DFT results

GeBiSbS4 in No. 160, (0001) biaxial strain, ε∥ = +2%, ε⊥ = 0
functional: rev-vdW-DF2
calculated band gap: 0.17 eV